Calculated properties

Formula	System	Functional	Remark	Result
amorphous HfO2 on amorphous In3GaZn2O8	Al on In's site with added H (charge +1; 0.6 Å into the amorphous In3GaZn2O8 from the interface; nearest its centre are O at 1.1 Å, Al at 1.3 Å and H at 1.3 Å) in a stack	PBEsol on HSE06 geometries	atoms' shifts narrowly missed their lab check; one small model of the interface	defect-induced initial-state O 1s CLS of a single atom at 2.8 Å from the centre of the defect -0.32 eV; defect-induced initial-state Zn 2p CLS of a single atom at 2.8 Å from the centre of the defect 0.08 eV; defect-induced initial-state O 1s CLS of a single atom at 3.1 Å from the centre of the defect 0.07 eV; defect-induced initial-state Hf 4f CLS of a single atom at 3.2 Å from the centre of the defect 0.31 eV; defect-induced initial-state O 1s CLS of a single atom at 3.3 Å from the centre of the defect 0.20 eV; defect-induced initial-state O 1s CLS of a single atom at 3.5 Å from the centre of the defect 0.13 eV
SiO2 layer on the 4H-SiC(1-100) surface	O vacancy (charge +2; 5.4 Å into the amorphous SiO2 from the interface; nearest its centre are Si at 2.0 Å, O at 2.0 Å and O at 2.4 Å) in a stack	PBEsol on HSE06 geometries	atoms' shifts narrowly missed their lab check; one small model of the interface	defect-induced initial-state O 1s CLS of a single atom at 3.3 Å from the centre of the defect 1.47 eV; defect-induced initial-state O 1s CLS of a single atom at 3.7 Å from the centre of the defect 0.89 eV; defect-induced ΔEB(Si 2p) (initial state, one atom 3.8 Å from the defect center, lower of 2 distinct values there) 0.98 eV; change in Si 2p binding energy on introducing the defect (initial-state model, single atom, higher in value of 2 kinds of site 3.8 Å from the defect centre) 1.43 eV
a-ZrO2/a-Al2O3 stack	O vacancy (charge +1; spin moment 1 μB; 5.6 Å into the amorphous ZrO2 from the interface; nearest its centre are O at 2.2 Å, Zr at 2.5 Å and O at 2.6 Å) in a stack	PBEsol on HSE06 geometries	atoms' shifts narrowly missed their lab check; one small model of the interface; includes a wider rearrangement of the stack	change in O 1s binding energy on introducing the defect (initial-state model, single atom, higher in value of 2 kinds of site 3.3 Å from the defect centre) 0.24 eV; defect-induced ΔEB(O 1s) (initial state, one atom 3.5 Å from the defect center, lower of 2 distinct values there) -0.02 eV; change in O 1s binding energy on introducing the defect (initial-state model, single atom, higher in value of 2 kinds of site 3.5 Å from the defect centre) 0.10 eV; defect-induced initial-state Zr 3d CLS of a single atom at 3.6 Å from the centre of the defect 0.10 eV; defect-induced initial-state O 1s CLS of a single atom at 3.6 Å from the centre of the defect 0.06 eV
amorphous HfO2 on amorphous InGaZn4O7	O vacancy (charge +2; 0.6 Å into the amorphous InGaZn4O7 from the interface; nearest its centre are O at 2.0 Å, O at 2.3 Å and Hf at 2.4 Å) in a stack	PBEsol on HSE06 geometries	atoms' shifts narrowly missed their lab check; one small model of the interface; includes a wider rearrangement of the stack	defect-induced initial-state O 1s CLS of a single atom at 3.3 Å from the centre of the defect 0.32 eV; defect-induced initial-state Zn 2p CLS of a single atom at 3.4 Å from the centre of the defect 0.43 eV; defect-induced initial-state Zn 2p CLS of a single atom at 3.5 Å from the centre of the defect 0.25 eV; defect-induced initial-state O 1s CLS of a single atom at 3.5 Å from the centre of the defect 0.34 eV; defect-induced initial-state O 1s CLS of a single atom at 3.6 Å from the centre of the defect 0.17 eV
HfO2 (amorphous) on WSe2 (monolayer)	O vacancy (charge +2; 6.4 Å into the amorphous HfO2 from the interface; nearest its centre are O at 0.2 Å, Hf at 2.0 Å and Hf at 2.2 Å) in a stack	PBEsol on HSE06+D3(BJ) geometries	atoms' shifts narrowly missed their lab check; one small model of the interface; includes a wider rearrangement of the stack; an unsure alignment; atoms move off their sites; the defect has rebonded away from its first site	defect-induced initial-state O 1s CLS of a single atom at 3.2 Å from the centre of the defect 0.46 eV; defect-induced O 1s core-level binding energy shift (initial-state approximation, mean of 2 atoms at 3.3 Å from the defect centre) 0.23 eV; defect-induced O 1s core-level binding energy shift (initial-state approximation, mean of 2 atoms at 3.4 Å from the defect centre) 0.33 eV
Al2O3/GaN(0001) interface	O vacancy with added 2 H (charge +4; 1.7 Å into the amorphous Al2O3 from the interface at the Ga face (0001) of GaN; nearest its centre are O at 1.0 Å, Al at 1.4 Å and H at 2.0 Å) in a stack	PBEsol on HSE06 geometries	atoms' shifts narrowly missed their lab check; one small model of the interface; the glass has partly ordered; includes a wider rearrangement of the stack; the passivant doesn't stay bonded at the defect	defect-induced initial-state O 1s CLS of a single atom at 2.7 Å from the centre of the defect 1.36 eV; defect-induced initial-state O 1s CLS of a single atom at 2.9 Å from the centre of the defect 2.03 eV; defect-induced initial-state Ga 2p CLS of a single atom at 3.2 Å from the centre of the defect 2.16 eV; defect-induced initial-state O 1s CLS of a single atom at 3.3 Å from the centre of the defect 1.50 eV; defect-induced initial-state N 1s CLS of a single atom at 3.6 Å from the centre of the defect 1.70 eV; defect-induced initial-state Ga 2p CLS of a single atom at 3.6 Å from the centre of the defect 1.49 eV
Al2O3 layer on the (001) surface of silicon	interstitial H (charge +1; 1.5 Å into the amorphous Al2O3 from the interface; nearest its centre are H at 0.0 Å, O at 1.0 Å and O at 1.8 Å) in a stack	PBEsol on HSE06 geometries	atoms' shifts narrowly missed their lab check; one small model of the interface	defect-induced initial-state O 1s CLS of a single atom at 1.0 Å from the centre of the defect 3.20 eV; defect-induced initial-state O 1s CLS of a single atom at 1.8 Å from the centre of the defect 1.01 eV; defect-induced initial-state Al 2p CLS of a single atom at 2.3 Å from the centre of the defect 1.24 eV; defect-induced initial-state Al 2p CLS of a single atom at 2.5 Å from the centre of the defect 1.41 eV; defect-induced initial-state O 1s CLS of a single atom at 2.8 Å from the centre of the defect 0.55 eV; defect-induced initial-state Al 2p CLS of a single atom at 2.8 Å from the centre of the defect 0.66 eV
amorphous SiO2 on amorphous InGaZnO4 (model 2)	Sn on Ga's site with added F (charge 0; 5.0 Å into the amorphous InGaZnO4 from the interface; nearest its centre are F at 1.0 Å, Sn at 1.0 Å and O at 2.0 Å) in a stack	PBEsol on HSE06 geometries	atoms' shifts narrowly missed their lab check; one small model of the interface	defect-induced ΔEB(O 1s) (initial state, one atom 2.0 Å from the defect center, lower of 2 distinct values there) 0.20 eV; change in O 1s binding energy on introducing the defect (initial-state model, single atom, higher in value of 2 kinds of site 2.0 Å from the defect centre) 0.27 eV; defect-induced initial-state O 1s CLS of a single atom at 2.2 Å from the centre of the defect 0.15 eV; defect-induced initial-state Ga 2p CLS of a single atom at 2.7 Å from the centre of the defect 0.19 eV; defect-induced initial-state O 1s CLS of a single atom at 2.8 Å from the centre of the defect 0.19 eV; defect-induced initial-state Ga 2p CLS of a single atom at 2.9 Å from the centre of the defect -0.04 eV
(010)-oriented monoclinic ZrO2 between two (001)-oriented TiN electrodes	Al on Zr's site (2.4 Å into the monoclinic ZrO2(010) from the electrode's outer plane; nearest its centre are Al at 0.0 Å, O at 1.8 Å and O at 1.9 Å) in a stack	PBEsol on r2SCAN geometries	atoms' shifts narrowly missed their lab check; one small model of the interface; the stack has a lower, rebuilt form; includes a wider rearrangement of the stack; the stack's own moments are left out	defect-induced initial-state O 1s CLS of a single atom at 3.7 Å from the centre of the defect 0.01 eV; defect-induced initial-state N 1s CLS of a single atom at 3.7 Å from the centre of the defect -0.03 eV; defect-induced initial-state Zr 3d CLS of a single atom at 3.8 Å from the centre of the defect -0.11 eV
Al2O3 on In0.5Ga0.5As(001) with As termination	O vacancy with added F (charge +1; 0.9 Å into the amorphous Al2O3 from the interface; nearest its centre are F at 0.0 Å, Al at 1.8 Å and Al at 1.9 Å) in a stack	PBEsol on HSE06 geometries	atoms' shifts narrowly missed their lab check; one small model of the interface; the alloy is an ordered stand-in	defect-induced initial-state O 1s CLS of a single atom at 2.9 Å from the centre of the defect 0.22 eV; defect-induced initial-state O 1s CLS of a single atom at 3.1 Å from the centre of the defect 0.42 eV; defect-induced initial-state As 3d CLS of a single atom at 3.2 Å from the centre of the defect 0.41 eV; defect-induced initial-state Al 2p CLS of a single atom at 3.4 Å from the centre of the defect 0.32 eV; defect-induced initial-state Al 2p CLS of a single atom at 3.5 Å from the centre of the defect 0.22 eV; defect-induced initial-state In 3d CLS of a single atom at 3.5 Å from the centre of the defect 0.28 eV
amorphous HfO2 on amorphous InGaZnO4	O vacancy (charge +2; 0.9 Å into the amorphous InGaZnO4 from the interface; nearest its centre are O at 2.2 Å, O at 2.2 Å and O at 2.2 Å) in a stack	PBEsol on HSE06 geometries	atoms' shifts narrowly missed their lab check; one small model of the interface; includes a wider rearrangement of the stack	defect-induced initial-state O 1s CLS of a single atom at 2.6 Å from the centre of the defect 0.46 eV; defect-induced ΔEB(O 1s) (initial state, one atom 2.7 Å from the defect center, lower of 2 distinct values there) -0.05 eV; change in O 1s binding energy on introducing the defect (initial-state model, single atom, higher in value of 2 kinds of site 2.7 Å from the defect centre) 0.71 eV; defect-induced ΔEB(O 1s) (initial state, one atom 2.8 Å from the defect center, lower of 2 distinct values there) 0.42 eV; change in O 1s binding energy on introducing the defect (initial-state model, single atom, higher in value of 2 kinds of site 2.8 Å from the defect centre) 0.69 eV; defect-induced initial-state Hf 4f CLS of a single atom at 3.1 Å from the centre of the defect 0.26 eV
amorphous Al2O3 on amorphous InGaZn4O7	W on Zn's site with added H (charge +5; 1.9 Å into the amorphous InGaZn4O7 from the interface; nearest its centre are O at 0.9 Å, H at 1.3 Å and W at 1.3 Å) in a stack	PBEsol on HSE06 geometries	atoms' shifts narrowly missed their lab check; one small model of the interface; includes a wider rearrangement of the stack; an unsure alignment	defect-induced initial-state O 1s CLS of a single atom at 0.9 Å from the centre of the defect 0.80 eV; defect-induced initial-state O 1s CLS of a single atom at 1.8 Å from the centre of the defect 1.50 eV; defect-induced ΔEB(O 1s) (initial state, one atom 2.2 Å from the defect center, lower of 2 distinct values there) 0.99 eV; change in O 1s binding energy on introducing the defect (initial-state model, single atom, higher in value of 2 kinds of site 2.2 Å from the defect centre) 1.41 eV; defect-induced initial-state O 1s CLS of a single atom at 2.6 Å from the centre of the defect 0.85 eV; defect-induced initial-state Zn 2p CLS of a single atom at 2.8 Å from the centre of the defect 0.54 eV
Hf0.5Zr0.5O2 (orthorhombic, (100) orientation) on SiO2 (amorphous)	O vacancy (charge +2; 5.8 Å into the amorphous SiO2 from the interface; nearest its centre are O at 1.8 Å, Si at 1.9 Å and Si at 2.0 Å) in a stack	PBEsol on HSE06 geometries	atoms' shifts narrowly missed their lab check; one small model of the interface; the alloy is an ordered stand-in	initial-state contribution to the defect-induced O 1s binding-energy shift ΔEB of an individual atom 2.7 Å from the defect center (algebraically 2nd highest of 3 distinct shifts at that distance) 2.61 eV; defect-induced ΔEB(O 1s) (initial state, one atom 2.7 Å from the defect center, highest of 3 distinct values there) 2.72 eV; defect-induced initial-state Si 2p CLS of a single atom at 2.9 Å from the centre of the defect 1.62 eV; defect-induced initial-state O 1s CLS of a single atom at 2.9 Å from the centre of the defect 1.32 eV; defect-induced initial-state O 1s CLS of a single atom at 3.6 Å from the centre of the defect 1.08 eV; defect-induced initial-state Si 2p CLS of a single atom at 3.7 Å from the centre of the defect 1.62 eV
a-Al2O3/a-SiO2 stack	O vacancy with added 2 H (charge +2; 1.8 Å into the amorphous Al2O3 from the interface; nearest its centre are O at 1.3 Å, H at 1.3 Å and Al at 1.9 Å) in a stack	PBEsol on HSE06 geometries	atoms' shifts narrowly missed their lab check; one small model of the interface; includes a wider rearrangement of the stack	defect-induced ΔEB(O 1s) (initial state, one atom 3.5 Å from the defect center, lower of 2 distinct values there) 0.86 eV; change in O 1s binding energy on introducing the defect (initial-state model, single atom, higher in value of 2 kinds of site 3.5 Å from the defect centre) 1.18 eV; defect-induced initial-state Al 2p CLS of a single atom at 3.5 Å from the centre of the defect 1.11 eV; defect-induced initial-state O 1s CLS of a single atom at 3.9 Å from the centre of the defect 1.05 eV; defect-induced initial-state O 1s CLS of a single atom at 4.0 Å from the centre of the defect 0.80 eV; defect-induced initial-state Al 2p CLS of a single atom at 4.3 Å from the centre of the defect 0.83 eV